Computed values

compound; symmetry; case; theory; remark; ω_max(Γ) [1/cm]
orthorhombic InGe2Te3; Immm, #71; -; PET-OMat-S (machine-learned potential); without LO-TO splitting; 130
Ti3ZrC3; Cmcm; -; PBEsol; without LO-TO splitting; 675
KAg2TlSe2; P-3m1; -; GAM; without LO-TO splitting; 117
orthorhombic Ta3AgAu2Zn6; Cmmm, #65; -; PBEsol; without LO-TO splitting; 199
C8H10; Pbca; -4.5% biaxial strain in the (100) plane, other dimensions held; r²SCAN+D3(BJ); without LO-TO splitting; 3426
hexagonal TiFeGe; P63/mmc, #194; -; MACE-MPA-0 (machine-learned potential); without LO-TO splitting; 314
alpha-Mg2V2O7; P21/c; -3% uniaxial strain along [010], other dimensions held; PBEsol; without LO-TO splitting; 998
orthorhombic Ag2UO4; Cmmm, #65; -; r2SCAN; without LO-TO splitting; 620
cubic V2GaS4; Fd-3m, #227; -; MACE-MPA-0 (machine-learned potential); "not the ground state; without LO-TO splitting"; 351
Rb4IrS4; C2/m; -; HSE06; "not the ground state; without LO-TO splitting"; 386
tetragonal AgIn4AlSe8; P-42m, #111; -; MACE-MPA-0+D3(BJ) (machine-learned potential); without LO-TO splitting; 344
cubic TiCu4Cd; F-43m, #216; -; MACE-MPA-0 (machine-learned potential); without LO-TO splitting; 297
hexagonal NbCoAl; P-62m, #189; -; SevenNet-l3i5 (machine-learned potential); "doubtful: it relaxed to a cell whose proportions differ from the given one's by over 8%; without LO-TO splitting"; 351
tetragonal BeCdSnGeP4; I-4, #82; -; MACE-MPA-0 (machine-learned potential); without LO-TO splitting; 462
tetragonal BaIn6Si2; P4/mmm, #123; -; HSE06; without LO-TO splitting; 394
trigonal Ru4IrNi; P3m1, #156; -; PET-OMat-S (machine-learned potential); without LO-TO splitting; 264